First-principles data

r²SCAN run on B1 DyAs finished: density = 8.07 g/cm³, E_compound − E_competing phases = -295 meV atom⁻¹, density of states at the Fermi energy = 0.08 per eV per atom
r²SCAN+U run on BaNi₂Sc₈O₁₅ [Cmc2₁, orthorhombic] finished: density = 4.53 g/cm³, E_compound − E_competing phases = 13 meV atom⁻¹
r²SCAN run on Zr₃Ge₂ [P4/mbm, tetragonal] finished: density = 7.14 g/cm³, E_compound − E_competing phases = -3 meV atom⁻¹, crystal binding energy relative to isolated atoms = 5.86 eV per atom, density of states at the Fermi energy = 0.76 per eV per atom
DFT-LDA run on PbHgSe [Cmme, orthorhombic] finished: density = 10.32 g/cm³, E_compound − E_competing phases = 60 meV atom⁻¹, density of states at the Fermi energy = 0.10 per eV per atom
r²SCAN run on Sr₃Ge₂B₆O₁₆ [P1̄, triclinic] finished: density = 4.10 g/cm³, E_compound − E_competing phases = -8 meV atom⁻¹, crystal binding energy relative to isolated atoms = 6.24 eV per atom
r²SCAN run on K₂ZnSi₂O₆ [C222₁, orthorhombic] finished: density = 3.13 g/cm³, E_compound − E_competing phases = -17 meV atom⁻¹, crystal binding energy relative to isolated atoms = 5.24 eV per atom
r²SCAN+rVV10 run on AgMg2GaSe4 [Pmn21] finished: density = 4.44 g/cm³, E_compound − E_competing phases = 18 meV atom⁻¹, crystal binding energy relative to isolated atoms = 3.56 eV per atom
r²SCAN run on Th₂Tl₃ [P4/m, tetragonal] finished: density = 12.35 g/cm³, E_compound − E_competing phases = 33 meV atom⁻¹, crystal binding energy relative to isolated atoms = 3.85 eV per atom, density of states at the Fermi energy = 0.66 per eV per atom
r²SCAN run on In₂F₃ [C2/m, monoclinic] finished: density = 5.29 g/cm³, E_compound − E_competing phases = 1 meV atom⁻¹, crystal binding energy relative to isolated atoms = 3.73 eV per atom
r²SCAN+D4 run on GeTe [Cmcm, orthorhombic] finished: density = 5.33 g/cm³, E_compound − E_competing phases = 48 meV atom⁻¹, density of states at the Fermi energy = 0.18 per eV per atom [measured: GeTe (R3m): density 6.2 g/cm³]
r²SCAN+rVV10 run on Sb₄As₂Se₃ [P3̄m1, trigonal] finished: density = 5.96 g/cm³, E_compound − E_competing phases = 24 meV atom⁻¹, crystal binding energy relative to isolated atoms = 2.97 eV per atom, density of states at the Fermi energy = 0.08 per eV per atom
r²SCAN run on HfZr₂N₄ [Pnma, orthorhombic] finished: density = 8.47 g/cm³, crystal binding energy relative to isolated atoms = 7.05 eV per atom
r²SCAN run on MnZr₂Se₄ [C2/m, monoclinic] finished: density = 5.89 g/cm³, E_compound − E_competing phases = 11 meV atom⁻¹, crystal binding energy relative to isolated atoms = 4.92 eV per atom, density of states at the Fermi energy = 0.30 per eV per atom
r²SCAN run on ThBe₁₃ [Fm3̄c, cubic] finished: density = 4.17 g/cm³, E_compound − E_competing phases = -118 meV atom⁻¹, crystal binding energy relative to isolated atoms = 4.12 eV per atom, density of states at the Fermi energy = 0.17 per eV per atom [measured: density 4.169 g/cm³ (X-ray density)]
r²SCAN run on La₃BeCrS₇ [P6₃, hexagonal] finished: density = 4.34 g/cm³, E_compound − E_competing phases = 25 meV atom⁻¹, crystal binding energy relative to isolated atoms = 5.29 eV per atom
GGA-PBEsol run on BaCuSn₂ [Cmcm, orthorhombic] finished: density = 6.92 g/cm³, E_compound − E_competing phases = -6 meV atom⁻¹, density of states at the Fermi energy = 0.46 per eV per atom
r²SCAN run on SrMgAg₂ [P6₃/mmc, hexagonal] finished: density = 5.21 g/cm³, E_compound − E_competing phases = 17 meV atom⁻¹, crystal binding energy relative to isolated atoms = 2.54 eV per atom, density of states at the Fermi energy = 0.45 per eV per atom
r²SCAN run on Ti5Mo3 [R-3m] finished: density = 6.76 g/cm³, E_compound − E_competing phases = 11 meV atom⁻¹, crystal binding energy relative to isolated atoms = 5.12 eV per atom, density of states at the Fermi energy = 1.23 per eV per atom
GGA-PBEsol run on half-Heusler MgPdSb finished: density = 6.81 g/cm³, E_compound − E_competing phases = -47 meV atom⁻¹, density of states at the Fermi energy = 0.41 per eV per atom
r²SCAN run on MnFe2Ge2 [Pmma] finished: density = 7.36 g/cm³, E_compound − E_competing phases = 65 meV atom⁻¹, crystal binding energy relative to isolated atoms = 4.11 eV per atom, density of states at the Fermi energy = 0.45 per eV per atom
r²SCAN run on BeCdGe2As4 [I-4] finished: density = 5.24 g/cm³, E_compound − E_competing phases = 39 meV atom⁻¹, crystal binding energy relative to isolated atoms = 3.17 eV per atom
r²SCAN+rVV10 run on X2-Y₂SiO₅ [C2/c, monoclinic] finished: density = 4.49 g/cm³, E_compound − E_competing phases = -35 meV atom⁻¹, crystal binding energy relative to isolated atoms = 7.17 eV per atom [measured: density 4490 kg/m³ (I2/a setting)]
r²SCAN+rVV10 run on Cu₂CdGeSe₃S [Cm, monoclinic] finished: density = 5.51 g/cm³, E_compound − E_competing phases = 8 meV atom⁻¹, crystal binding energy relative to isolated atoms = 3.53 eV per atom
r²SCAN run on Hf₃GaN [Cmcm, orthorhombic] finished: density = 12.63 g/cm³, E_compound − E_competing phases = -48 meV atom⁻¹, crystal binding energy relative to isolated atoms = 6.53 eV per atom, density of states at the Fermi energy = 0.47 per eV per atom
r²SCAN run on Li₂AgGa₂ [R3̄m, rhombohedral] finished: density = 5.70 g/cm³, E_compound − E_competing phases = 51 meV atom⁻¹, crystal binding energy relative to isolated atoms = 2.60 eV per atom, density of states at the Fermi energy = 0.22 per eV per atom
r²SCAN run on Zr₃Tc₂Ga [P4/mmm, tetragonal] finished: density = 8.28 g/cm³, E_compound − E_competing phases = -17 meV atom⁻¹, density of states at the Fermi energy = 0.46 per eV per atom
r²SCAN+rVV10 run on Ta₃NbSe₂ [P4mm, tetragonal] finished: density = 11.65 g/cm³, E_compound − E_competing phases = 7 meV atom⁻¹, crystal binding energy relative to isolated atoms = 6.78 eV per atom, density of states at the Fermi energy = 0.58 per eV per atom
r²SCANh run on Mg₂BiN [R3̄m, rhombohedral] finished: density = 6.46 g/cm³, E_compound − E_competing phases = 31 meV atom⁻¹
r²SCAN+rVV10 run on Cu₂S [P4₃2₁2, tetragonal] finished: density = 6.14 g/cm³, E_compound − E_competing phases = 26 meV atom⁻¹, crystal binding energy relative to isolated atoms = 3.98 eV per atom [measured: density 5.93 g/cm³ (tetragonal, quenched high-pressure form, specific gravity); Cu2S (phase not stated): cohesive energy 3.55 eV per atom (heats of formation)]
r²SCAN+rVV10 run on Mg3ZnO4 [I4/mmm] finished: density = 4.51 g/cm³, E_compound − E_competing phases = 16 meV atom⁻¹, crystal binding energy relative to isolated atoms = 4.99 eV per atom
r²SCAN run on RbCuHfSe₃ [Cmcm, orthorhombic] finished: density = 6.19 g/cm³, E_compound − E_competing phases = -60 meV atom⁻¹, crystal binding energy relative to isolated atoms = 4.40 eV per atom
r²SCAN run on LaTe3 [Cmcm] finished: density = 6.50 g/cm³, E_compound − E_competing phases = -13 meV atom⁻¹, crystal binding energy relative to isolated atoms = 3.92 eV per atom, density of states at the Fermi energy = 0.20 per eV per atom [measured: density 6.88 g/cm³ (orthorhombic (pseudotetragonal))]